DFT results

With DFT (r2SCAN), we obtain for F7GdNa3 (P1, No. 1) a net moment of 0.55 μB/atom.
With hybrid DFT (HSE06), we obtain for CeClH2O2 (P2_1/m, No. 11) a calculated least direct gap of 4.33 eV.
With r2SCAN+rVV10, we obtain for NbSe2Te (P2/m, No. 10) a daylight through a 10 nm film of 51 %.
With r2SCAN with HSE06 band edges, we obtain for a strontium atom occupying a silver lattice site (Sr_{Ag}) in chalcopyrite AgAlSe2 (I-42d, No. 122) (in the growth environment that most promotes this defect) (remark: further charges may be stable) a formation energy with Fermi level at valence band top (charge -1) of 5.39 eV.
Calculations on P4_2/mnm MgF2 (110) grown on F-43m BAs (111)B with r2SCAN+rVV10 yield a work of separation of 0.31 J/m², a shortest distance across of 1.51 Å and an interface dipole of -0.58 eV.
With r2SCAN+SOC, we obtain for CsGeTaS5 (P-1) (remark: The undoped crystal's own electrons and holes change the coefficient by 10 μV/K or more up to 10¹⁸ per cm³ at 900 K, and the second set's often at heavier doping and lower temperature too. Those values hang on the gap, and on giving electrons and holes the same relaxation time. r2SCAN usually makes a gap too narrow. HSE06 gives these bands a gap of 1.70 eV) a undoped Seebeck coefficient (second, 600 K) of -9 μV/K and a undoped Seebeck coefficient (second, 900 K) of -29 μV/K.
Calculations on gold-197 Mössbauer spectra of AuIrMgZn (Pmmm, No. 47) with DFT (r2SCAN) yield a quadrupole splitting (Au) of 3.64 mm/s, a field gradient Vzz (Au) of 34.3 ×10²¹ V/m² and a field gradient's asymmetry (Au) of 0.07.
With DFT (r2SCAN), we obtain for Au3C6Cs2N6Na (P6_3/mmc, No. 194) a field gradient Vzz (Au) of -90.5 ×10²¹ V/m², a field gradient's asymmetry (Au) of 0.09, a quadrupole coupling size (Au) of 1198 MHz and a highest NQR line (Au) of 600 MHz.